* Ge2 Y3(101) surface [P4/mbm, no. 127], 5.5 Å thick: HSE06 calculated electronic band gap 0.00 eV
* stannite-type Cu2HgGeTe4(100) surface, 15.3 Å thick: HSEsol+SOC E_vac − E_VBM 4.88 eV
* Be1 Mg1 P4 Pb2 [I-4, no. 82]: LDA volume 22.5 Å³ per atom
* AgCuIn2Bi2 [F222]: r²SCAN+SOC (remark: doubtful: it includes the strain energy of another functional's geometry) ΔE_f 0.15 eV atom⁻¹